Calculated properties

YCd$_{2}$SbO$_{6}$ (space group R3) / HISS / mean electron effective mass 0.34 electron masses
Cu$_{2}$TeBr$_{6}$ (space group R$\bar{3}$) / optPBE-vdW / mean electron effective mass 0.59 electron masses
ordered Ba$_{0.5}$Sr$_{0.5}$Au$_{2}$O$_{2}$ (space group I$\bar{4}$m2) / DFT (PBEsol) / mean electron effective mass 0.13 electron masses
AuGaTe$_{2}$ (space group I$\bar{4}$2d) / HSE06 hybrid DFT (remark: doubtful: the gap is so narrow that the bands may be inverted) / mean electron effective mass 0.03 electron masses
yttrium indate (space group R3c) / r2SCAN meta-GGA / mean electron effective mass 0.39 electron masses
Sr$_{2}$TeBr$_{2}$ (space group R$\bar{3}$m) / r2SCAN+D3(BJ) / mean electron effective mass 0.60 electron masses
Fr$_{2}$K$_{2}$OBrCl (space group I4mm) / rSCAN / mean electron effective mass 0.35 electron masses
MgCd$_{2}$PClI$_{2}$ (space group Pm) / DFT (PBEsol) / mean electron effective mass 0.23 electron masses